Computed values

| Crystal | Space group | System | Functional | Remark | Work function [eV] |
|---|---|---|---|---|---|
| Ag3Li | P63/mmc, hexagonal | (10-10) slab, d_slab = 9.8 Å | PBE | - | 4.17 |
| MoFeP | Pnma | (100) surface, 8.8 Å film | PBE | doubtful | 4.78 |